tetragonal MgMnNi4Au2N2 in I4/mmm (biaxial ε∥ = -2%, (100) plane) was studied in DFT-PBEsol (remark: not the ground state; without LO-TO splitting), where its ω_max(Γ) equals 686 1/cm.
orthorhombic YCuZn in Cmcm (at the lattice parameters of YPdZn) was studied in DFT-r2SCAN, where its density of electronic states g(E) within roughly 0.2 eV on either side of the Fermi level equals 0.607 states/eV per atom, its directionally averaged bare plasma frequency equals 4.594 eV and its direction-averaged ρλ equals 12.38 10⁻¹⁶ Ω m².